DFT results

Within r²SCAN+rVV10, a freestanding ZrO$_2$ membrane with (110) faces and 8 cation layers, derived from the monoclinic P21/c polymorph (each surface carrying 3 added HCl per 39 Å²) (remark: not checked against measurements) is found to have a tensile surface stress along the 5.29 Å in-plane lattice vector (compression negative) of -1.25 N/m, a surface stress σ$_s$ perpendicular to the 5.29 Å cell vector (negative if compressive) of -1.90 N/m and an unsigned shear surface stress along the cell's 5.29 Å side of 0.74 N/m.